Formula & Theory & Work of separation W$_{sep}$ [J/m²] & Closest atomic contact across the interface [Å] & Contact potential V$_{c}$ [eV] \\
\hline
YPd$_{3}$(100) with a Pt(100) overlayer, fit 4 & r²SCAN+rVV10 & 4.83 & 2.88 & 2.09 \\